Calculated properties

## AsHLi4 in I4_1/a
HSE06@PBE results
calculated bandgap: 1.57 eV

## SSe2SnTeTi, two-dimensional crystal, in-plane strain: +2%, biaxial
HSE06 results
remark: doubtful: the step to a band edge, which was taken from another method's bands, may not hold here
calculated minimum direct band gap: 0.444 eV

## InSb
optB88-vdW results
heat of formation: -0.10 eV/atom
measured: formation enthalpy -30.5 kJ/mol (zincblende, 300 K)

## BaO6Sb2 in P-31m, in the unit cell of SrSb2O6
PBE results
remark: without LO-TO splitting
ω_max(Γ): 662 cm-1